barium strontium copper oxide (BaSr3Cu4O6) (#1) by r²SCAN -> E_f -1.88 eV atom⁻¹
Cd2SnSiP4 (#40) by optB88-vdW (remark: doubtful: it includes the strain energy of another functional's geometry) -> E_f -0.10 eV atom⁻¹